Relaxed structures from a DFT study of a free-standing (001) film of 2 cation layers cut from polar orthorhombic (Pca21) Hf0.5Zr0.5O2; polar axis c, Hf and Zr in alternate planes, bare, faces named by its polarization as cut

They can include metastable forms, forms that only their symmetry keeps from distorting, and reference structures, such as a clean host or a free molecule. Many lattices were held, and may come from another functional. Learned potentials proposed many of the starting structures, and made any amorphous part.

A film (2 Hf, 8 O and 2 Zr atoms), relaxed in r2SCAN+rVV10:
12
Lattice="5.0381 0 0 -0.0016 5.2489 0 0 0 18.3" pbc="T T F"
O 4.703 1.138 6.996
O 0.348 3.775 7.005
Zr 4.137 2.692 8.019
Hf 0.883 0.069 8.101
O 2.414 1.439 8.723
O 2.574 4.09 8.714
O 4.934 1.442 9.574
O 0.054 4.094 9.584
Hf 3.402 0.072 10.196
Zr 1.619 2.694 10.278
O 2.194 1.147 11.304
O 2.86 3.784 11.294
